At the DFT (r2SCAN) level, Al$_2$ZrMg (space group #123) shows a rigidity modulus of 75 GPa and a tensile modulus of 177 GPa.

According to DFT (r2SCAN), LaNaO$_2$ (space group #166) has a rigidity modulus of 28 GPa and a tensile modulus of 77 GPa.

At the r2SCAN+rVV10 level, PbFCl-type SrIF shows a rigidity modulus of 17 GPa and a tensile modulus of 41 GPa.

At the DFT (r2SCAN) level, Ba$_4$SrH$_4$(CN$_2$)$_3$ (space group #127) shows a rigidity modulus of 26 GPa and a tensile modulus of 66 GPa.

At the r2SCAN+rVV10 level, Cs2Sb2TeSe3 (space group P-1) shows a rigidity modulus of 8 GPa and a tensile modulus of 21 GPa.

According to r2SCAN+rVV10, Mg12SbTe10I (space group P-42m) has a rigidity modulus of 12 GPa and a tensile modulus of 34 GPa.

At the DFT (r2SCAN) level, PdZn$_{28}$O$_{30}$ (space group #143) shows a rigidity modulus of 39 GPa and a tensile modulus of 107 GPa.

At the DFT (r2SCAN) level, dhcp Al (space group #194) shows a rigidity modulus of 38 GPa and a tensile modulus of 101 GPa. In the lab, Al (Fm-3m) shows a shear modulus of 26 GPa (typical value). In the lab, Al (fcc, Fm-3m) shows a Young's modulus of 68.9 GPa (298 K).